With r2SCAN+U, we obtain for NiCdO<sub>2</sub> (space group Fd-3m, No. 227) an E<sub>form</sub> of -1.2 eV atom⁻¹.
With r2SCAN+rVV10, we obtain for AlSn2Se5F (space group Cm) a theoretical E<sub>gap</sub> of 0.0 eV.
With r2SCAN+D4, we obtain for Sc<sub>2</sub>I<sub>2</sub>Br (space group C2/m, No. 12) a D<sub>calc</sub> of 4.32 g/cm3 and a formation energy with respect to competing phases of 16 meV/atom.
With r2SCAN+U, we obtain for Fe<sub>2</sub>SrO<sub>5</sub> (space group Cmmm, No. 65) a net magnetic moment μ of 1.0 μB per atom.